[LAK on r2SCAN geometries] amorphous Ga-Zn-O with Ga:Zn = 2:1, O atom (bonded to 1 Ga and 2 Zn at 1.80 to 2.02 Å), defect-free, quenched sample 4 (remark: such values missed their lab check; a learned potential made the glass; the sign means little, as η is near 1): nuclear quadrupole coupling constant C_Q of ¹⁷O = -2.96 MHz
[r2SCAN with semicore states] a-In–Ga–Zn–O with cation ratio In:Ga:Zn = 2:3:1, O atom (bonded to 1 In and 2 Ga at 1.84 to 2.19 Å), defect-free, quenched sample 6 (remark: such values missed their lab check; a learned potential made the glass): nuclear quadrupole coupling constant C_Q of ¹⁷O = 4.98 MHz
[LAK on r2SCAN geometries] amorphous Ga-Zn-O with Ga:Zn = 1:1, O atom (bonded to 2 Ga and 1 Zn at 1.83 to 1.91 Å), defect-free, quenched sample 7 (remark: such values missed their lab check; a learned potential made the glass): nuclear quadrupole coupling constant C_Q of ¹⁷O = 5.47 MHz
[HSE06 on r2SCAN geometries] amorphous In-Ga-Zn oxide (In:Ga:Zn = 3:2:1), O atom (bonded to 2 In and 1 Ga; 3.81 Å from the defect) at an O vacancy holding one H (charge -1; as H on metal; the missing O was bonded to 2 In, 1 Ga and 1 Zn; nearest metals Ga at 2.1 Å, In at 2.1 Å, Zn at 2.5 Å, In at 2.5 Å and In at 3.6 Å) (remark: such values missed their lab check; a learned potential made the glass; metals trap two of the electrons, and in HSE06 such forms are almost never as stable as charge +1; includes a lasting rearrangement of the glass): nuclear quadrupole coupling constant C_Q of ¹⁷O = 5.77 MHz